Calculated properties

DFT (r2SCAN) gives tantalum mononitride (TaN) in I4$_{1}$md a max. longitudinal piezo coefficient e of 1.46 C/m2, a maximum longitudinal piezoelectric strain coefficient of 2.5 pC/N, a largest shear component of the piezoelectric strain tensor of 2.7 pC/N, a magnitude of the hydrostatic piezoelectric strain constant of 0.5 pC/N, a max. longitudinal piezo voltage constant g of 14.5 mV m/N and a maximum piezoelectric coupling k² for the thickness mode of 1.8 %.

HSE06 + SOC gives Zn$_{2}$Sn$_{2}$SbP$_{3}$ in C2 an intrinsic Seebeck coefficient at 600 K of -376 μV K⁻¹ and an intrinsic Seebeck coefficient at 900 K of -229 μV K⁻¹.

DFT (r2SCAN) predicts that NZP (NZP) has a √⟨u_c²⟩ of O at 298 K of 0.112 angstrom and a root-mean-square displacement of oxygen perpendicular to the c axis at 298 K of 0.110 angstrom.

DFT (r2SCAN) gives Ho$_{3}$GaO$_{6}$ in Cmc2$_{1}$ (600 K) a phonon thermal conductivity (κ$_{ph}$) of 3.1 W m-1 K-1, a κ$_{lat}$ without phonon-isotope scattering of 3.1 W m-1 K-1, a κ$_{ph}$ with boundary scattering for 100 nm grains of 2.3 W m-1 K-1, a thermal diffusivity due to phonons of 1.0 mm²/s, a C$_{V}$ of 2.99 MJ/(m³ K) and a heat-capacity-weighted anharmonic phonon linewidth as a percentage of frequency of 4.0.

DFT (r2SCAN) predicts that zinc tantalate (ZnTa$_{2}$O$_{6}$) in Imm2 (remark: without LO-TO splitting) has a maximum zone-center phonon frequency (no LO-TO splitting) of 935 cm^-1.

DFT (r2SCAN) gives iron trigallide (FeGa$_{3}$) in P4$_{2}$/mnm (300 K) a cubic anharmonicity of the forces at classical thermal amplitudes as a percentage of the harmonic term of 14, a 4ph percentage of the scattering rate of heat-carrying modes of 7 and an off-diagonal contribution to lattice thermal conductivity in percent of 4.

DFT (r2SCAN) predicts that Ca2SiS4 in Pnma has a phonon cutoff frequency of 575 cm^-1, a maximum longitudinal phonon frequency at the Gamma point of 575 cm^-1, a DOS-weighted average phonon frequency ω$_{av}$ of 243 cm^-1, a θ$_{D}$ (from mean phonon frequency) of 465 K, a widest phononic band gap of 87 cm^-1 and a ZPVE of 45.1 meV atom⁻¹.

r2SCAN+U gives 6H-Ba$_{3}$Cr$_{2}$WO$_{9}$ in P6$_{3}$/mmc (600 K) a phonon frequency below which 50% of the heat is carried for a grain size of 100 nm of 70 cm^-1 and a phonon frequency below which 90% of the heat is carried for a grain size of 100 nm of 322 cm^-1.

r2SCAN+U predicts that Ba4NdMn3O12 in R-3m (remark: may be too low, without LO-TO splitting) has a phonon cutoff frequency of 771 cm^-1.

DFT (r2SCAN) predicts that Ba$_{3}$Bi$_{2}$(PO$_{4}$)$_{4}$ in C2/c has a Δa/a (%) per 1% ΔV/V of 0.54, a relative change in lattice constant b (%) for a volume expansion of 1% of 0.08 and a relative change in cell parameter c (%) for a relative volume change of 1% of 0.28.

DFT (r2SCAN) predicts that La$_{2}$GeS$_{5}$ in P2$_{1}$/c has a vibrational contribution to the free energy at 50 K of 36 meV atom⁻¹, a vibrational contribution to the free energy at 100 K of 32 meV atom⁻¹, a vibrational contribution to the free energy at 200 K of 14 meV atom⁻¹, a vibrational contribution to the free energy at 298 K of -14 meV atom⁻¹, a vibrational contribution to the free energy at 600 K of -141 meV atom⁻¹ and a vibrational contribution to the free energy at 1000 K of -369 meV atom⁻¹.

DFT (r2SCAN) gives BaAl$_{4}$ in I4/mmm an energy below which phonons contribute half of the electrical resistivity at 77 K of 12 meV.

r2SCAN+U gives cobalt metastannate (CoSnO$_{3}$) in R$\bar{3}$ (600 K) a heat-carrier mean free path (median) of 32 nm, a median group velocity of heat-carrying phonons of 3.2 km s⁻¹ and a median phonon scattering time for heat-carrying modes of 7.7 ps.

DFT (r2SCAN) predicts that LaCoPO in P4/nmm has a ΔH$_{f}$ of -2.09 eV atom⁻¹.

r2SCAN+rVV10 predicts that HgGeSe in P21/m has a ΔH$_{f}$ of -0.10 eV atom⁻¹.

DFT (r2SCAN) gives Sr6ScAl(BO3)6 in R-3 a position of the strongest Raman peak of 950 cm^-1, a percent area of the most intense Raman band of 19, a Raman scattering efficiency S of the strongest mode of 19 ×10⁻⁹ per cm per sr, a differential Raman cross section per unit volume summed over all lines of 100 ×10⁻⁹ per cm per sr and an average ion-clamped dielectric constant of 3.07.

HSE06 + SOC predicts that holes in Cu3NbTe3Se in R3m has a thermopower S with 1e+18 carriers/cm³ at 600 K of 477 μV K⁻¹, a thermopower S with 1e+19 carriers/cm³ at 600 K of 283 μV K⁻¹, a thermopower S with 1e+20 carriers/cm³ at 600 K of 126 μV K⁻¹ and a thermopower S with 1e+21 carriers/cm³ at 600 K of 72 μV K⁻¹.

r2SCAN+rVV10 predicts that AsSeI in P21/c has an average self-force constant of As of 120 N/m, an average self-force constant of Se of 116 N/m and an average self-force constant of I of 50 N/m.

DFT (r2SCAN) gives PtGeTe in P2$_{1}$3 a vibrational contribution to the free energy at 50 K of 28 meV atom⁻¹, a vibrational contribution to the free energy at 100 K of 24 meV atom⁻¹, a vibrational contribution to the free energy at 200 K of 5 meV atom⁻¹, a vibrational contribution to the free energy at 298 K of -26 meV atom⁻¹, a vibrational contribution to the free energy at 600 K of -164 meV atom⁻¹ and a vibrational contribution to the free energy at 1000 K of -406 meV atom⁻¹.

r2SCAN+rVV10 and r2SCAN predicts that Cd$_{3}$BeTe$_{4}$ in I$\bar{4}$2m has a k²_max (thickness-shear mode) of 0.3 %, a maximum clamped-film piezoelectric constant e$_{31}$,f of 0.09 C/m2 and a maximum thin-film energy harvesting figure of merit of 0.1 GPa.

r2SCAN + SOC predicts that electrons in TlVO2(SO4)·3H2O in P21 (remark: The electrons are so heavy that they may hop rather than move in bands, which the calculation assumes) has a (PF/τ)_max (300 K) of 12 ×10¹⁰ W/(m K² s), a (PF/τ)_max (600 K) of 15 ×10¹⁰ W/(m K² s) and a (PF/τ)_max (900 K) of 14 ×10¹⁰ W/(m K² s).

r2SCAN and r2SCAN+rVV10 predicts that BaAu2SnS4 in C2221 has a static dielectric constant of 11.6.

HSE06 + SOC predicts that electrons in PbMgF6 in R-3 has a thermopower S with 1e+18 carriers/cm³ at 900 K of -614 μV K⁻¹, a thermopower S with 1e+19 carriers/cm³ at 900 K of -416 μV K⁻¹, a thermopower S with 1e+20 carriers/cm³ at 900 K of -225 μV K⁻¹ and a thermopower S with 1e+21 carriers/cm³ at 900 K of -76 μV K⁻¹.

r2SCAN and r2SCAN+rVV10 predicts that Pd(NO3)2 in P21/c has an ε$_{∞}$ of 3.79, a lattice contribution to the static dielectric constant of 1.17, a refractive index n of 1.95, an optical birefringence of 0.319, a normal-incidence reflectance below the band gap of 0.103 and an electronic polarizability α$_{e}$ of 12.1 Å³ per formula unit.